[rVV10] CoFeMn2As8 (C2/m, monoclinic): electronic density of states near the Fermi level (within about 0.4 eV) = 0.476 states/eV per atom, spin polarization P close to the Fermi level = -34.58 %, maximum site-projected spin moment = 0.841 Bohr magnetons
[DFT (PBEsol)] Mn8SeTe7 (P3m1) (remark: not the ground state): electronic density of states near the Fermi level (within about 0.4 eV) = 0.789 states/eV per atom, spin polarization P close to the Fermi level = -75.44 %, maximum site-projected spin moment = 4.432 Bohr magnetons
[rVV10] Ge3ScGaTe6 (R3m, rhombohedral): electronic density of states near the Fermi level (within about 0.4 eV) = 0.375 states/eV per atom
[r2SCAN+D3(BJ)-ATM+SOC] AuV2 (P-1, triclinic): electronic density of states near the Fermi level (within about 0.4 eV) = 0.968 states/eV per atom
[AM05] Sc2AgGa3 (Pmm2): electronic density of states near the Fermi level (within about 0.4 eV) = 0.548 states/eV per atom
[r2SCAN-L] Cu2Rh2ScHfSi4 (C222, orthorhombic): electronic density of states near the Fermi level (within about 0.4 eV) = 0.524 states/eV per atom
[DFT (PBEsol)] V2HfWS8 (Pmm2): electronic density of states near the Fermi level (within about 0.4 eV) = 0.469 states/eV per atom, spin polarization P close to the Fermi level = 17.93 %, maximum site-projected spin moment = 1.094 Bohr magnetons
[LAK] PtIrNb6 (Pm-3, cubic): electronic density of states near the Fermi level (within about 0.4 eV) = 0.820 states/eV per atom
[TASK] FeCo5 (P-62m): electronic density of states near the Fermi level (within about 0.4 eV) = 0.888 states/eV per atom, spin polarization P close to the Fermi level = -74.43 %, maximum site-projected spin moment = 2.806 Bohr magnetons
[WC] Ti2CO (P-3m1, trigonal): electronic density of states near the Fermi level (within about 0.4 eV) = 0.503 states/eV per atom
[LDA+SOC] V3ScB8 (P6/mmm, hexagonal): electronic density of states near the Fermi level (within about 0.4 eV) = 0.310 states/eV per atom
[r2SCAN+D3(BJ)] Ta2NbMoS8 (Pmm2): electronic density of states near the Fermi level (within about 0.4 eV) = 0.511 states/eV per atom
[r2SCAN meta-GGA] Y2CrN (C2/m): electronic density of states near the Fermi level (within about 0.4 eV) = 0.531 states/eV per atom, spin polarization P close to the Fermi level = 4.26 %, maximum site-projected spin moment = 4.171 Bohr magnetons
[rVV10] Sc2MnFeAu8 (I4/mmm): electronic density of states near the Fermi level (within about 0.4 eV) = 0.575 states/eV per atom, spin polarization P close to the Fermi level = -33.89 %, maximum site-projected spin moment = 3.836 Bohr magnetons
[SCAN] CrGe2 (Fmmm, orthorhombic): electronic density of states near the Fermi level (within about 0.4 eV) = 0.219 states/eV per atom
[vdW-DF-cx] PtRuTi4Si4 (C2/m, monoclinic): electronic density of states near the Fermi level (within about 0.4 eV) = 0.733 states/eV per atom, mixing energy relative to Ti2RuSi2 and Ti2PtSi2 in the Immm structure = 3.596 meV atom⁻¹